First-principles data

## Co4In3Ge in Pmmm
PET-OMat-S (machine-learned potential) results
bulk modulus K: 121 GPa

## MgC2 in P42/mnm, +1% biaxial strain in the (001) plane
DFT (r2SCAN) results
softest optical mode frequency at q = 0 (negative if unstable): -104.4 cm^-1
orientationally averaged electronic relative permittivity ε_r,∞: 3.882
long-wavelength index of refraction (isotropic average): 1.970
birefringence Δn (n_e − n_o): -0.155

## Ni2YCa in P4/mmm, no. 123
r²SCAN+rVV10 results
formation energy from the elements: -0.1 eV/atom

## Pt2Ta5Ti in P-4m2, no. 115
MACE-MPA-0 (machine-learned potential) results
remark: without LO-TO splitting
highest Γ-point phonon frequency: 198 cm^-1

## InSbSSe2 in P3m1
HSE06+D3(BJ) results
elastic constant C13: 23.12 GPa
elastic constant C33: 57.49 GPa
elastic constant C44: 14.49 GPa
Poisson's ratio (Voigt–Reuss–Hill average): 0.307

## Cr5Ti in C2/m, no. 12, -2.4% (010) biaxial strain
DFT (r2SCAN) results
remark: without LO-TO splitting
highest Γ-point phonon frequency: 383 cm^-1

## Pd2CsH in Fd-3m, no. 227
PBEsol0 results
theoretical minimum direct band gap: 2.669 eV

## L10 FeNi, [001]–[100] shear strain: +1.2%
HISS results
remark: doubtful: it relaxed to a cell whose proportions differ from the given one's by over 8%
net magnetization: 2.0 Bohr magnetons per atom
experiment: unstrained Fe0.5Ni0.5 (alloy, Fm-3m): saturation moment per atom 1.56 μB (single crystal, 300 K, disordered, volume magnetization)

## Sn2CaN2 in R-3m, no. 166
DFT (LDA) results
remark: without LO-TO splitting
highest Γ-point phonon frequency: 555 cm^-1

## AlGaCaSe2S2 in P21, no. 4, +1.6% (010) biaxial strain
DFT (LDA) results
energy relative to the unstrained structure: 4.482 meV atom⁻¹
half-trace of the in-plane stress tensor (compression negative): 1.867 GPa

## HgCd2S2Te in Imm2, no. 44, +1.5% (010) biaxial strain
DFT-PBEsol results
energy relative to the unstrained structure: 3.133 meV atom⁻¹
half-trace of the in-plane stress tensor (compression negative): 1.211 GPa

## SnNi6Ta in P4/mmm, no. 123, +1% (110) biaxial strain
DFT-PBEsol results
remark: without LO-TO splitting
highest Γ-point phonon frequency: 256 cm^-1